## CsCl-type AlNi, +0.8% isotropic strain within the (111) plane
EAM (force field) results
remark: without LO-TO splitting
highest zone-center phonon: 326 cm-1

## InCuSSe (Pmm2), -2.25% axial strain in the [100] direction
r2SCAN results
remark: without LO-TO splitting
highest zone-center phonon: 290 cm-1